Task: estimate the LDA result for Tl$_{2}$PdO$_{2}$ in #71 (remark: without LO-TO splitting).
Answer: highest Γ-point phonon frequency 480 cm-1